Relaxed structures from a DFT study of Mo substituting for Al at the coincidence interface of NiAl(110) with N-terminated wurtzite AlN(000-1)

They can include metastable forms and reference structures, such as a clean host or a free molecule. Learned potentials proposed many of the starting structures, and made any amorphous part.

A periodic cell (Al97MoN44Ni54), relaxed in r2SCAN with the first 38 atoms held:
196
Lattice="0 8.0993 0 -11.4542 0 0 0.2327 -0.3445 24.4566" pbc="T T T"
N -10.831 3.317 20.547
N -6.683 7.758 20.545
N -9.78 0.406 20.621
N -1.451 1.138 20.65
N -4.585 1.871 20.622
N -7.696 2.583 20.568
N -2.509 4.079 20.589
N -5.62 4.825 20.615
N -8.712 5.543 20.612
N -0.382 6.274 20.596
N -3.549 7.023 20.559
Al -2.155 5.847 21.09
Al -3.206 0.655 21.216
Al -6.334 1.389 21.159
Al -9.443 2.183 21.192
Al -1.115 2.923 21.241
Al -10.458 5.036 21.162
Al -5.301 6.611 21.161
Al -0.059 -0.08 21.291
Al -4.247 3.633 21.283
Al -7.349 4.309 21.256
Al -8.4 7.311 21.261
Ni -6.362 7.704 23.45
Ni -9.267 3.592 23.529
Ni -3.523 7.71 23.565
Al -10.706 1.596 23.739
Al -7.821 1.606 23.709
Al -4.938 1.633 23.685
Al -2.098 1.623 23.724
Ni -6.432 3.643 23.675
Ni -0.684 3.629 23.657
Ni -3.584 3.658 23.727
Al -7.819 5.661 23.746
Ni -9.199 7.661 23.707
Ni -0.631 7.693 23.741
Al -10.674 5.668 23.791
Al -4.978 5.652 23.759
Al -2.094 5.662 23.805
Al -10.91 3.973 1.222
Al -8.071 3.974 1.226
Al -8.02 8.029 1.222
Al -5.206 8.041 1.181
Al -2.359 8.037 1.232
Ni -9.475 1.929 1.266
Ni -6.616 1.977 1.267
Ni -3.781 1.978 1.293
Ni -0.916 1.95 1.291
Al -5.208 3.986 1.266
Al -2.337 3.987 1.256
Ni -9.459 6.005 1.325
Ni -6.629 5.991 1.334
Ni -3.793 6.014 1.3
Ni -0.892 6.008 1.303
Al -10.908 8.026 1.266
Ni -6.606 8.034 3.246
Al -10.936 1.957 3.268
Al -8.054 1.955 3.269
Al -5.181 1.96 3.28
Al -2.346 1.959 3.291
Ni -9.496 3.979 3.254
Ni -6.619 3.986 3.31
Ni -3.758 3.987 3.32
Ni -0.913 3.976 3.271
Al -10.934 6.002 3.309
Al -8.058 6.006 3.323
Al -5.184 6.008 3.322
Al -2.334 6.007 3.316
Ni -9.492 8.03 3.287
Ni -3.765 8.034 3.256
Ni -0.923 8.033 3.278
Ni -9.523 1.945 5.24
Ni -6.59 1.958 5.24
Al -10.951 -0.069 5.292
Al -5.168 -0.072 5.299
Al -2.345 -0.07 5.333
Ni -3.747 1.971 5.321
Ni -0.934 1.957 5.287
Al -10.948 3.982 5.298
Al -8.074 3.985 5.29
Al -5.185 3.984 5.35
Ni -9.535 6.011 5.337
Ni -6.607 5.986 5.333
Al -8.056 8.022 5.269
Al -2.318 3.986 5.364
Ni -3.74 5.997 5.355
Ni -0.91 6.015 5.361
Ni -6.623 -0.092 7.243
Al -8.044 1.958 7.174
Ni -9.531 -0.075 7.277
Ni -0.882 -0.066 7.343
Al -10.963 1.974 7.278
Al -5.206 1.965 7.335
Ni -9.509 3.964 7.276
Ni -6.669 4.003 7.335
Al -8.086 6.009 7.313
Ni -3.761 -0.062 7.393
Al -2.333 1.953 7.392
Ni -3.764 3.977 7.394
Ni -0.88 3.972 7.425
Al -10.917 5.962 7.418
Al -5.181 6.01 7.39
Al -2.312 6.002 7.42
Ni -9.455 1.948 9.069
Al -8.071 0.061 9.222
Ni -6.761 2.063 9.228
Al -10.834 -0.053 9.37
Al -2.238 -0.07 9.392
Mo -5.298 -0.022 9.427
Ni -0.793 1.922 9.392
Ni -3.829 1.972 9.434
Ni -10.788 3.935 9.411
Al -8.256 4.004 9.402
Al -5.306 4.031 9.379
Al -2.327 3.958 9.415
Ni -9.442 6.126 9.422
Ni -6.733 6.072 9.365
Ni -3.708 6.007 9.5
Ni -0.799 5.955 9.491
Ni -3.704 0.031 11.219
Al -10.324 2.176 11.201
Ni -0.661 0.002 11.296
Al -5.75 1.816 11.317
Ni -0.884 3.639 11.255
Ni -3.985 3.84 11.31
Ni -6.834 4.379 11.289
Al -10.705 5.408 11.293
Al -8.064 6.539 11.301
Al -2.219 5.953 11.409
Al -5.204 6.186 11.382
Al -2.383 1.906 11.498
N -9.534 2.162 12.976
N -8.344 7.263 13.038
N -3.152 0.763 13.146
N -6.267 1.464 13.11
N -0.087 -0.04 13.19
N -1.177 2.909 13.169
N -7.359 4.376 13.184
N -10.489 5.176 13.171
N -5.267 6.56 13.246
N -4.216 3.652 13.266
N -2.159 5.887 13.286
Al -9.779 0.382 13.606
Al -7.739 2.616 13.594
Al -10.862 3.385 13.689
Al -6.628 7.793 13.683
Al -1.392 1.132 13.81
Al -4.543 1.915 13.799
Al -2.503 4.121 13.783
Al -5.619 4.79 13.782
Al -8.722 5.538 13.764
Al -0.413 6.345 13.794
Al -3.528 7.091 13.762
N -9.763 0.387 15.547
N -7.716 2.594 15.549
N -10.818 3.345 15.597
N -8.734 5.551 15.638
N -6.664 7.772 15.594
N -1.44 1.139 15.677
N -4.566 1.867 15.671
N -2.483 4.088 15.685
N -5.617 4.805 15.674
N -0.396 6.291 15.681
N -3.531 7.051 15.664
Al -0.042 -0.046 16.221
Al -6.334 1.427 16.186
Al -9.44 2.139 16.165
Al -1.107 2.903 16.23
Al -4.234 3.634 16.24
Al -7.365 4.342 16.197
Al -10.475 5.096 16.221
Al -2.152 5.851 16.235
Al -5.289 6.578 16.198
Al -8.403 7.316 16.192
Al -3.188 0.696 16.259
N -0.064 -0.021 18.122
N -3.195 0.722 18.146
N -6.328 1.446 18.09
N -9.447 2.164 18.073
N -1.117 2.913 18.119
N -4.248 3.653 18.131
N -7.369 4.376 18.102
N -10.475 5.115 18.117
N -2.154 5.868 18.136
N -5.296 6.599 18.1
N -8.419 7.332 18.091
Al -9.78 0.421 18.714
Al -1.444 1.162 18.735
Al -4.586 1.902 18.71
Al -7.708 2.622 18.671
Al -10.823 3.351 18.667
Al -2.502 4.097 18.695
Al -5.627 4.838 18.702
Al -8.727 5.573 18.7
Al -0.393 6.314 18.69
Al -3.55 7.055 18.669
Al -6.676 7.786 18.657

A periodic cell (Al97MoN44Ni54), relaxed in r2SCAN with the first 38 atoms held:
196
Lattice="0 8.0993 0 -11.4542 0 0 0.2327 -0.3445 24.4566" pbc="T T T"
N -10.831 3.317 20.547
N -6.683 7.758 20.545
N -9.78 0.406 20.621
N -1.451 1.138 20.65
N -4.585 1.871 20.622
N -7.696 2.583 20.568
N -2.509 4.079 20.589
N -5.62 4.825 20.615
N -8.712 5.543 20.612
N -0.382 6.274 20.596
N -3.549 7.023 20.559
Al -2.155 5.847 21.09
Al -3.206 0.655 21.216
Al -6.334 1.389 21.159
Al -9.443 2.183 21.192
Al -1.115 2.923 21.241
Al -10.458 5.036 21.162
Al -5.301 6.611 21.161
Al -0.059 -0.08 21.291
Al -4.247 3.633 21.283
Al -7.349 4.309 21.256
Al -8.4 7.311 21.261
Ni -6.362 7.704 23.45
Ni -9.267 3.592 23.529
Ni -3.523 7.71 23.565
Al -10.706 1.596 23.739
Al -7.821 1.606 23.709
Al -4.938 1.633 23.685
Al -2.098 1.623 23.724
Ni -6.432 3.643 23.675
Ni -0.684 3.629 23.657
Ni -3.584 3.658 23.727
Al -7.819 5.661 23.746
Ni -9.199 7.661 23.707
Ni -0.631 7.693 23.741
Al -10.674 5.668 23.791
Al -4.978 5.652 23.759
Al -2.094 5.662 23.805
Al -10.914 3.97 1.225
Al -8.078 3.971 1.226
Al -8.025 8.028 1.222
Al -5.21 8.04 1.179
Al -2.361 8.035 1.232
Ni -9.481 1.927 1.272
Ni -0.914 1.946 1.298
Ni -6.624 1.974 1.263
Ni -3.78 1.977 1.292
Al -5.213 3.984 1.264
Al -2.335 3.984 1.256
Ni -9.463 6.003 1.32
Ni -6.636 5.99 1.333
Ni -3.794 6.012 1.3
Ni -0.892 6.006 1.295
Al -10.91 8.024 1.267
Ni -6.614 8.031 3.243
Al -10.942 1.953 3.284
Al -8.067 1.95 3.278
Al -5.188 1.953 3.269
Al -2.342 1.953 3.295
Ni -9.504 3.975 3.26
Ni -6.63 3.98 3.303
Ni -3.764 3.978 3.314
Ni -0.915 3.973 3.277
Al -10.937 5.996 3.308
Al -8.063 6.001 3.322
Al -5.196 6.004 3.318
Al -2.342 6 3.309
Ni -9.494 8.026 3.287
Ni -3.775 8.028 3.25
Ni -0.926 8.022 3.278
Ni -6.587 1.946 5.229
Ni -9.544 1.939 5.272
Ni -3.764 1.958 5.301
Ni -0.935 1.952 5.325
Al -10.955 3.979 5.315
Al -8.084 3.975 5.29
Al -5.195 3.976 5.335
Ni -9.533 6.007 5.331
Ni -6.618 5.974 5.339
Ni -3.76 5.987 5.344
Ni -0.926 6.015 5.344
Al -10.957 8.023 5.295
Al -8.05 8.014 5.275
Al -5.184 8.014 5.304
Al -2.361 8.024 5.319
Al -2.338 3.98 5.354
Al -8.026 1.942 7.15
Ni -9.527 -0.077 7.263
Ni -0.913 -0.059 7.317
Al -5.212 1.951 7.304
Ni -9.492 3.951 7.295
Ni -6.673 3.999 7.339
Al -8.1 6.001 7.32
Ni -6.611 7.985 7.303
Ni -3.765 -0.082 7.385
Al -2.386 1.944 7.371
Al -10.966 1.983 7.363
Ni -3.795 3.988 7.411
Ni -0.943 3.959 7.391
Al -10.941 5.947 7.398
Al -5.2 6 7.378
Al -2.322 5.99 7.409
Ni -9.335 1.923 9.133
Al -8.061 0.006 9.238
Ni -6.736 2.034 9.194
Al -10.856 -0.044 9.315
Al -5.283 -0.064 9.368
Ni -3.938 1.94 9.424
Ni -0.991 1.884 9.39
Ni -10.851 3.814 9.383
Al -2.358 3.935 9.422
Al -8.25 4 9.423
Al -5.33 4.026 9.378
Ni -9.496 6.09 9.416
Ni -6.751 6.068 9.385
Al -2.241 7.962 9.384
Ni -0.77 5.923 9.517
Ni -3.755 5.999 9.468
Ni -3.713 -0.122 11.184
Mo -10.438 2.073 11.153
Ni -0.579 0.2 11.295
Al -5.739 1.944 11.288
Ni -0.941 3.482 11.315
Ni -3.988 3.842 11.311
Ni -6.842 4.346 11.292
Al -10.683 5.215 11.289
Al -8.113 6.478 11.31
Al -2.564 1.846 11.447
Al -2.256 5.888 11.396
Al -5.226 6.1 11.352
N -9.504 2.149 13.006
N -8.344 7.247 13.041
N -3.161 0.77 13.095
N -6.247 1.453 13.066
N -0.084 -0.035 13.196
N -7.353 4.369 13.202
N -10.476 5.17 13.176
N -5.263 6.572 13.202
N -1.149 2.937 13.252
N -4.208 3.665 13.286
N -2.144 5.89 13.273
Al -9.768 0.356 13.627
Al -7.708 2.608 13.604
Al -10.845 3.392 13.719
Al -3.519 7.091 13.736
Al -6.625 7.792 13.661
Al -1.395 1.152 13.791
Al -4.541 1.92 13.788
Al -2.494 4.13 13.797
Al -5.613 4.8 13.779
Al -8.714 5.529 13.779
Al -0.404 6.341 13.783
N -9.754 0.383 15.555
N -7.697 2.587 15.554
N -10.798 3.345 15.619
N -8.727 5.549 15.648
N -3.527 7.057 15.643
N -6.656 7.773 15.579
N -1.441 1.138 15.666
N -4.561 1.868 15.662
N -2.479 4.096 15.696
N -5.611 4.816 15.67
N -0.388 6.292 15.673
Al -0.042 -0.044 16.217
Al -6.322 1.421 16.19
Al -9.425 2.136 16.172
Al -1.101 2.903 16.224
Al -4.23 3.638 16.236
Al -7.355 4.341 16.198
Al -10.468 5.099 16.231
Al -2.146 5.857 16.232
Al -5.281 6.584 16.196
Al -8.391 7.314 16.195
Al -3.183 0.698 16.254
N -0.062 -0.02 18.12
N -3.192 0.722 18.142
N -6.321 1.444 18.091
N -9.439 2.163 18.077
N -1.113 2.913 18.116
N -4.247 3.653 18.128
N -7.363 4.375 18.102
N -10.472 5.119 18.123
N -2.152 5.873 18.134
N -5.291 6.601 18.097
N -8.412 7.332 18.092
Al -9.776 0.42 18.715
Al -1.441 1.164 18.734
Al -4.582 1.902 18.711
Al -7.702 2.621 18.673
Al -10.82 3.351 18.666
Al -2.499 4.098 18.691
Al -5.623 4.839 18.702
Al -8.722 5.572 18.702
Al -0.391 6.317 18.692
Al -3.546 7.057 18.671
Al -6.671 7.785 18.66

A periodic cell (Al97MoN44Ni54), relaxed in r2SCAN with the first 38 atoms held:
196
Lattice="0 8.0993 0 -11.4542 0 0 0.2327 -0.3445 24.4566" pbc="T T T"
N -10.831 3.317 20.547
N -6.683 7.758 20.545
N -9.78 0.406 20.621
N -1.451 1.138 20.65
N -4.585 1.871 20.622
N -7.696 2.583 20.568
N -2.509 4.079 20.589
N -5.62 4.825 20.615
N -8.712 5.543 20.612
N -0.382 6.274 20.596
N -3.549 7.023 20.559
Al -2.155 5.847 21.09
Al -3.206 0.655 21.216
Al -6.334 1.389 21.159
Al -9.443 2.183 21.192
Al -1.115 2.923 21.241
Al -10.458 5.036 21.162
Al -5.301 6.611 21.161
Al -0.059 -0.08 21.291
Al -4.247 3.633 21.283
Al -7.349 4.309 21.256
Al -8.4 7.311 21.261
Ni -6.362 7.704 23.45
Ni -9.267 3.592 23.529
Ni -3.523 7.71 23.565
Al -10.706 1.596 23.739
Al -7.821 1.606 23.709
Al -4.938 1.633 23.685
Al -2.098 1.623 23.724
Ni -6.432 3.643 23.675
Ni -0.684 3.629 23.657
Ni -3.584 3.658 23.727
Al -7.819 5.661 23.746
Ni -9.199 7.661 23.707
Ni -0.631 7.693 23.741
Al -10.674 5.668 23.791
Al -4.978 5.652 23.759
Al -2.094 5.662 23.805
Al -10.909 3.973 1.223
Al -8.072 3.974 1.226
Al -8.019 8.03 1.224
Al -5.206 8.043 1.18
Al -2.358 8.037 1.234
Ni -9.476 1.929 1.266
Ni -6.616 1.978 1.268
Ni -3.776 1.979 1.295
Ni -0.913 1.95 1.292
Al -5.207 3.987 1.267
Al -2.333 3.987 1.255
Ni -9.458 6.006 1.326
Ni -6.629 5.992 1.333
Ni -3.791 6.014 1.299
Ni -0.89 6.008 1.3
Al -10.905 8.027 1.268
Ni -6.604 8.036 3.249
Al -10.935 1.959 3.276
Al -8.054 1.955 3.272
Al -5.179 1.96 3.28
Al -2.339 1.961 3.295
Ni -9.495 3.98 3.254
Ni -6.621 3.987 3.305
Ni -3.754 3.987 3.318
Ni -0.909 3.982 3.275
Al -10.929 6.004 3.311
Al -8.055 6.008 3.324
Al -5.185 6.01 3.32
Al -2.332 6.008 3.311
Ni -9.485 8.032 3.292
Ni -3.769 8.035 3.256
Ni -0.917 8.031 3.278
Ni -9.519 1.948 5.248
Ni -6.587 1.962 5.241
Al -10.941 -0.064 5.294
Al -5.173 -0.07 5.307
Al -2.347 -0.063 5.318
Ni -3.747 1.976 5.321
Ni -0.931 1.961 5.309
Al -10.944 3.987 5.303
Al -8.074 3.986 5.286
Al -5.181 3.986 5.337
Ni -9.524 6.018 5.346
Ni -6.605 5.981 5.334
Ni -3.741 5.998 5.346
Al -8.037 8.024 5.281
Al -2.318 3.99 5.364
Ni -0.912 6.022 5.356
Al -8.036 1.953 7.17
Ni -9.508 -0.075 7.273
Ni -6.592 -0.09 7.298
Ni -0.902 -0.056 7.317
Al -10.96 1.989 7.302
Al -5.202 1.973 7.33
Ni -9.492 3.971 7.277
Ni -6.667 4.009 7.327
Al -8.071 6.02 7.319
Ni -3.747 -0.045 7.372
Al -2.336 1.964 7.423
Ni -3.764 3.986 7.389
Ni -0.9 3.985 7.4
Al -10.916 5.959 7.417
Al -5.18 6.015 7.376
Al -2.318 6.012 7.433
Ni -9.423 1.936 9.074
Al -8.041 0.056 9.24
Ni -6.764 2.08 9.213
Al -10.814 -0.066 9.339
Al -5.273 -0.034 9.352
Ni -10.786 3.946 9.402
Al -2.346 3.926 9.418
Al -8.251 4 9.399
Al -5.314 4.032 9.363
Ni -9.421 6.119 9.413
Ni -6.715 6.084 9.38
Mo -2.231 -0.05 9.47
Ni -0.739 1.903 9.469
Ni -3.923 1.958 9.478
Ni -0.81 5.938 9.51
Ni -3.762 6.007 9.497
Ni -3.775 -0.026 11.234
Al -10.251 2.248 11.19
Ni -0.604 -0.125 11.289
Al -5.771 1.94 11.293
Ni -0.896 3.631 11.268
Ni -3.997 3.853 11.314
Ni -6.84 4.346 11.276
Al -10.718 5.411 11.297
Al -8.084 6.494 11.311
Al -2.244 5.892 11.416
Al -5.229 6.114 11.354
Al -2.451 1.912 11.52
N -9.533 2.163 12.979
N -8.354 7.254 13.037
N -3.168 0.771 13.136
N -6.264 1.458 13.074
N -0.091 -0.047 13.203
N -1.189 2.895 13.166
N -7.367 4.38 13.187
N -10.498 5.167 13.179
N -5.268 6.579 13.203
N -4.225 3.659 13.276
N -2.165 5.882 13.295
Al -9.784 0.378 13.603
Al -7.739 2.617 13.587
Al -10.872 3.377 13.69
Al -6.638 7.796 13.666
Al -1.396 1.125 13.812
Al -4.556 1.918 13.795
Al -2.508 4.116 13.789
Al -5.627 4.801 13.773
Al -8.733 5.533 13.773
Al -0.417 6.339 13.799
Al -3.529 7.09 13.758
N -9.765 0.386 15.546
N -7.714 2.591 15.543
N -10.823 3.34 15.597
N -8.739 5.548 15.644
N -6.666 7.772 15.581
N -1.446 1.135 15.677
N -4.575 1.868 15.667
N -2.486 4.085 15.687
N -5.621 4.815 15.664
N -0.401 6.287 15.686
N -3.538 7.053 15.658
Al -0.045 -0.049 16.22
Al -6.339 1.424 16.187
Al -9.441 2.137 16.163
Al -1.111 2.899 16.233
Al -4.24 3.636 16.236
Al -7.366 4.341 16.194
Al -10.48 5.092 16.224
Al -2.156 5.849 16.235
Al -5.294 6.582 16.2
Al -8.405 7.315 16.19
Al -3.195 0.697 16.257
N -0.066 -0.022 18.122
N -3.198 0.722 18.144
N -6.33 1.444 18.089
N -9.447 2.164 18.071
N -1.119 2.912 18.12
N -4.252 3.653 18.127
N -7.369 4.374 18.099
N -10.477 5.114 18.118
N -2.158 5.868 18.135
N -5.299 6.6 18.099
N -8.42 7.331 18.089
Al -9.781 0.421 18.714
Al -1.446 1.161 18.735
Al -4.589 1.902 18.71
Al -7.71 2.622 18.672
Al -10.824 3.35 18.668
Al -2.505 4.096 18.695
Al -5.629 4.838 18.703
Al -8.728 5.572 18.699
Al -0.395 6.314 18.69
Al -3.552 7.055 18.67
Al -6.679 7.785 18.659

A slab (Al97MoN44Ni54, net moment 6.8 μB), relaxed in r2SCAN with the first 38 atoms held:
196
Lattice="0 8.0993 0 -11.4542 0 0 0 0 35.66" pbc="T T F"
N -9.78 0.406 13.835
N -4.585 1.871 13.835
N -7.696 2.583 13.781
N -10.831 3.317 13.76
N -2.509 4.079 13.802
N -5.62 4.825 13.829
N -8.712 5.543 13.826
N -0.382 6.274 13.809
N -3.549 7.023 13.772
N -6.683 7.758 13.758
N -1.451 1.138 13.863
Al -2.155 5.847 14.304
Al -3.206 0.655 14.429
Al -6.334 1.389 14.372
Al -9.443 2.183 14.405
Al -10.458 5.036 14.375
Al -5.301 6.611 14.374
Al -1.115 2.923 14.454
Al -4.247 3.633 14.496
Al -7.349 4.309 14.469
Al -8.4 7.311 14.474
Al -0.059 8.02 14.504
Ni -9.267 3.592 16.743
Ni -6.362 7.704 16.664
Ni -3.523 7.71 16.779
Al -7.821 1.606 16.923
Al -4.938 1.633 16.898
Al -2.098 1.623 16.938
Ni -6.432 3.643 16.889
Ni -0.684 3.629 16.87
Ni -3.584 3.658 16.941
Ni -9.199 7.661 16.92
Al -10.706 1.596 16.952
Al -10.674 5.668 17.004
Al -7.819 5.661 16.959
Al -4.978 5.652 16.973
Al -2.094 5.662 17.019
Ni -0.631 7.693 16.954
N -6.326 1.444 6.546
N -4.243 3.665 6.54
N -10.491 5.133 6.515
N -0.078 8.073 6.5
N -3.202 0.723 6.624
N -9.449 2.194 6.63
N -1.124 2.918 6.631
N -7.367 4.394 6.619
N -2.156 5.873 6.64
N -5.283 6.606 6.553
N -8.406 7.347 6.626
Al -9.85 0.407 6.948
Al -1.402 1.105 6.947
Al -4.621 1.936 6.921
Al -5.57 4.859 6.919
Al -0.35 6.331 6.904
Al -6.606 7.797 6.928
Al -7.655 2.588 6.962
Al -10.818 3.434 6.965
Al -2.547 4.087 6.974
Al -8.801 5.559 6.952
Al -3.588 7.039 6.977
N -9.772 0.399 8.892
N -1.465 1.147 8.892
N -4.56 1.859 8.895
N -7.714 2.622 8.902
N -10.828 3.327 8.91
N -2.482 4.087 8.912
N -5.63 4.804 8.892
N -8.729 5.556 8.896
N -0.418 6.29 8.902
N -3.518 7.028 8.921
N -6.675 7.759 8.904
Al -3.197 0.696 9.441
Al -6.317 1.422 9.38
Al -9.447 2.153 9.433
Al -1.121 2.892 9.439
Al -4.247 3.627 9.395
Al -7.361 4.376 9.435
Al -10.489 5.109 9.389
Al -2.142 5.844 9.442
Al -5.292 6.57 9.38
Al -8.406 7.314 9.431
Al -0.08 8.052 9.394
N -6.322 1.446 11.326
N -9.449 2.172 11.346
N -4.25 3.654 11.337
N -10.48 5.123 11.338
N -5.29 6.594 11.326
N -8.425 7.332 11.349
N -0.082 8.081 11.344
N -3.198 0.718 11.366
N -1.13 2.911 11.353
N -7.366 4.388 11.355
N -2.156 5.861 11.37
Al -6.671 7.782 11.837
Al -9.792 0.419 11.903
Al -1.453 1.159 11.92
Al -4.584 1.901 11.886
Al -7.701 2.623 11.862
Al -10.831 3.359 11.854
Al -2.51 4.093 11.883
Al -5.62 4.839 11.889
Al -8.735 5.573 11.894
Al -0.396 6.315 11.871
Al -3.549 7.052 11.851
Ni -9.244 1.587 18.948
Ni -6.391 1.628 18.948
Al -10.67 3.628 18.89
Al -7.842 3.627 18.889
Al -4.981 3.64 18.93
Al -2.096 3.641 18.924
Al -10.671 7.684 18.942
Al -7.792 7.686 18.895
Al -4.975 7.698 18.857
Al -2.119 7.694 18.914
Ni -3.544 1.632 18.977
Ni -0.67 1.61 18.973
Ni -9.227 5.66 18.997
Ni -6.406 5.65 19.002
Ni -3.557 5.671 18.974
Ni -0.65 5.664 18.977
Ni -9.252 3.634 20.928
Ni -0.655 3.637 20.931
Ni -6.391 7.688 20.933
Ni -3.539 7.691 20.939
Al -10.683 1.612 20.965
Al -7.827 1.607 20.96
Al -4.969 1.611 20.959
Al -2.095 1.612 20.974
Ni -6.41 3.637 20.964
Ni -3.531 3.641 20.964
Al -10.682 5.659 20.99
Al -7.831 5.664 20.997
Al -4.965 5.667 20.979
Al -2.092 5.666 20.981
Ni -9.248 7.687 20.981
Ni -0.665 7.688 20.971
Ni -9.265 1.599 22.979
Ni -6.397 1.615 22.965
Ni -3.539 1.616 22.968
Ni -0.646 1.607 22.994
Al -10.678 3.635 22.991
Al -7.846 3.632 22.981
Al -4.973 3.636 22.97
Al -2.076 3.639 22.975
Ni -6.397 5.645 22.993
Ni -9.27 5.664 23.031
Ni -3.533 5.653 22.987
Ni -0.643 5.664 23.022
Al -10.686 7.684 23.015
Al -7.812 7.684 22.997
Al -4.969 7.685 22.981
Al -2.097 7.684 22.999
Al -7.815 1.608 24.986
Al -4.985 1.617 24.995
Al -2.118 1.606 24.954
Ni -9.23 3.629 25.009
Ni -6.419 3.646 24.999
Ni -3.55 3.643 24.959
Ni -0.654 3.634 25.002
Al -7.817 5.666 25.014
Al -4.978 5.676 25.004
Al -2.107 5.679 24.994
Ni -9.241 7.676 25.027
Ni -6.386 7.694 25.049
Ni -3.572 7.694 25.021
Al -10.674 1.64 25.066
Al -10.674 5.623 25.121
Ni -0.613 7.688 25.081
Al -2.143 3.665 26.945
Ni -9.209 1.577 26.974
Ni -3.544 1.618 26.965
Ni -6.4 1.683 27.01
Ni -0.779 1.654 26.951
Al -4.946 3.666 26.959
Ni -6.42 5.67 27.031
Ni -3.569 5.709 27
Ni -0.76 5.668 27.037
Al -2.113 7.706 27
Al -7.907 3.591 27.116
Ni -10.601 3.669 27.091
Ni -9.141 5.756 27.057
Al -5.024 7.718 27.129
Al -7.784 7.75 27.129
Mo -10.618 7.71 27.211
Al -10.769 1.826 28.84
Ni -6.189 3.716 28.89
Ni -3.516 3.676 28.916
Ni -0.849 3.677 28.85
Ni -3.465 7.725 28.937
Al -4.931 1.644 29.028
Al -10.688 5.491 28.956
Ni -0.753 7.714 28.959
Al -7.879 5.394 29.079
Al -4.929 5.724 29.096
Al -2.14 1.645 29.164
Al -2.137 5.702 29.189
